First-principles data

With HSE06 hybrid DFT, we obtain for ZnInNO (space group Pmc21) a calculated band gap of 1.10 eV.